Calculated properties

compound  symmetry  functional  volume [Å³ per atom]
SrNbNi4O8  P4/m  PBE+U  12.0
NiPdGe2  P2_1/m  SevenNet-0 (machine-learned potential)  15.1